Formula	Space group	Case	Functional	Remark	Result
VZr3Ti2N6	P-3m1	-	vdW-DF-cx	doubtful: it includes the strain energy of another functional's geometry	E_form -2.03 eV/atom
ScCu2Si2	I4/mmm	-	vdW-DF2	-	E_form -0.28 eV/atom
Pd2In3	P-3m1	-0.8% biaxial strain in the (0001) plane	PBEsol	-	DOS within ~0.2 eV of EF 0.288 states/eV per atom
Au1 Ba4	Pm-3m, No. 221	-	r2SCAN	-	volume per atom 56.7 Å³/atom
Ti3Si	Pm-3m	-	AM05	doubtful: the average over energy may be far from the value at the Fermi level itself, and can even change the other way	DOS within ~0.2 eV of EF 1.230 states/eV per atom
CaSO4	Cmcm	-	DSH	-	theoretical Eg 10.20 eV
Au3 Bi1 Sb2 Sn6	C2/m, No. 12	-	HSE06	-	DOS within ~0.4 eV of EF 0.398 states/eV per atom; mixing energy relative to AuSn2Sb and AuSn2Bi in the R-3m structure 0.492 meV/atom
HfVSi2O7	C2	at 3 GPa	LDA+U	-	net magnetization 0.27 μB/atom
Pb1 Se4 Sr3	P4/mmm, No. 123	-	TM	-	hole effective mass mh* harmonically averaged over directions 0.242 m0
Au4 Ti1	I4/m, No. 87	+2.4% biaxial strain in the (110) plane, other dimensions held	mBEEF	-	energy difference ΔE with respect to the unstrained lattice 20.20 meV/atom; ⟨σ∥⟩ (tension positive) 7.523 GPa
Au3Ga2	P-3m1	-	PBEsol	without LO-TO splitting	ω_max(Γ) 174 cm⁻¹
Al1 Hf1 Ir1 Mg1	F-43m, No. 216	-	r2SCAN	-	highest phonon frequency at q = 0 for the cell used in the calculation 369.0 cm⁻¹